Compound; Case; Method; Remark; Segregation energy from the same defect in bulk Si (negative if bound) [eV]
diffusion of the As interstitial or interstitialcy along the Σ7 (321)[-111] symmetric tilt grain boundary in diamond-cubic Si; charge state of the defect: 0; DFT-r2SCAN; not checked against measurements; -3.52